Simulation summary

At the PBE+D3 level, a two-dimensional (2D) nanosheet of bismuth sulfide shows a mean electron effective mass of 0.15 electron masses. According to DFT-LDA, a two-dimensional (2D) nanosheet of InAl₅Te₃Se₃ (under an in-plane biaxial strain of +4%) has a mean electron effective mass of 0.20 electron masses. At the DFT (PBE) level, the rubidium palladium platinum carbide Rb₄PdPtC₄ [C2/m, No. 12] (sheared by +1.5% between the [010] and [100] axes) (remark: doubtful) shows a mean electron effective mass of 0.35 electron masses. According to GLLB-SC, BaSr2MgGe2O8 [P-3m1] (-4.5% biaxial strain in the (0001) plane) has a mean electron effective mass of 0.47 electron masses. At the mBJ level, the zirconium titanium oxide Zr₃TiO₈ [Amm2, No. 38] (external pressure of 8 GPa) (remark: doubtful) shows a mean electron effective mass of 3.28 electron masses. At the DFT (PBE) level, BiInCs₂BrCl₅ [I4mm, No. 107] (-2.25% strain applied along the [001] axis) shows a mean electron effective mass of 0.26 electron masses. At the DFT (PBEsol) level, the cesium zinc tin sulfide Cs₆ZnSnS₆ [Cm, No. 8] (+2.4% biaxial strain parallel to (100), zero out-of-plane strain) shows a mean electron effective mass of 0.40 electron masses. At the DFT (PBE) level, ZrHfN₂F₂ [P4̄m2, No. 115] shows a mean electron effective mass of 1.28 electron masses. According to r2SCAN meta-GGA, In3GaAlP5 [Imm2] has a mean electron effective mass of 0.14 electron masses. According to DFT-LDA, ScHO₂ [Cmc2₁, No. 36] (external pressure of 4 GPa) (remark: doubtful) has a mean electron effective mass of 1.51 electron masses. At the DFT (PBEsol) level, α-LiH₂N shows a mean electron effective mass of 0.55 electron masses. According to r2SCAN meta-GGA, cubic perovskite rubidium germanium iodide (in the unit cell of CsGeI₃) has a mean electron effective mass of 0.09 electron masses.